{"formula": "bare Rh(111)", "case": "band of the C-C stretch of CH3 bonded to C (2 modes per cell) at the reacting site after the step ZnEt2 → ZnEt* + Et*, 1.0 nm² cell", "xc": "rev-vdW-DF2", "remark": "the product may have lower forms", "mean bond length ⟨r⟩ of the stretching bonds [Å]": 1.521}
{"formula": "baddeleyite (zirconia)", "case": "nearest-neighbor Nb_Zr–Sr_Zr pair, charge -2, spin 1/2, about C1 symmetry, nucleus: Nb with 7 O at 1.94 to 2.29 Å, part of the defect and with the most spin", "xc": "HSE06", "remark": "transition-metal guests' couplings missed their lab check; much of the isotropic part may be the PAW potential's error; the PAW potential put a test molecule's isotropic part far off; the orbital term is left out, and may be large", "⁹³Nb HFC principal value (smallest in magnitude) [MHz]": -113, "⁹³Nb HFC principal value (middle in magnitude) [MHz]": -202, "⁹³Nb principal hyperfine coupling constant of largest magnitude [MHz]": -457, "core-polarisation contribution to A_iso(⁹³Nb) [MHz]": -47.5}
{"formula": "a-In-Ga-O (cation ratio In:Ga = 1:2)", "case": "O atom (bonded to 1 In and 2 Ga; 2.84 Å from the defect) at interstitial H (charge -1; as a hydroxyl; nearest metals Ga at 2.4 Å, Ga at 2.5 Å, Ga at 2.5 Å, In at 2.9 Å and Ga at 3.2 Å)", "xc": "r2SCAN", "remark": "not checked against measurements; a learned potential made the glass; metals trap two of the electrons, and in HSE06 such forms are almost never as stable as charge +1; without the cell's charged background, about 0.2 eV higher per unit of positive charge; with the core hole its sign may differ", "initial-state ΔBE(O 1s) vs. the O mean in the defect-free film [eV]": 0.12, "O 1s binding energy shift in the initial-state approximation, relative to the same atom without the defect [eV]": -0.16}
{"formula": "dissociation step *Pt(C2H4)F5 → *PtF5 + *C2H4 on the (111) facet of Pt", "xc": "harmonic transition-state theory on r2SCAN+rVV10//rev-vdW-DF2", "remark": "the same calculation in rev-vdW-DF2 missed its lab check on barriers; may include the slab's own magnetism", "log10 k_fwd (s⁻¹) at 200 °C": 1.9, "log10 k_fwd (s⁻¹) at 300 °C": 4.3, "log10 k_fwd (s⁻¹) at 400 °C": 5.9, "log10 of the reverse rate constant in s⁻¹ at 300 °C, per site at unit coverages": -1.3}